Computed values

Calculations on scandium on the zirconium site paired with niobium on the zirconium site (ScZr–NbZr) in monoclinic ZrO2 (P21/c) (q = +1, S = 1/2, approximately C1 symmetry) with HSE06 (remark: a lower, rearranged state exists) yield a net spin on all the Nb atoms of 0.00 electrons, a net spin on all the O atoms of 1.04 electrons, a net spin on all the Sc atoms of -0.01 electrons and a net spin on all the Zr atoms of -0.03 electrons.